First-principles data

Formula  Symmetry  Functional  Electron density of states mass [m_e]  Effective density of conduction states at 300 K [per cm³]  Distance to the next conduction band [eV]  Hole mass [m_e]  Hole density of states mass [m_e]  Effective density of valence states at 300 K [per cm³]
BaErCuTe$_{2}$Se  Cmcm  r²SCAN+rVV10  0.49  8.5e+18  0.55  0.52  0.59  1.1e+19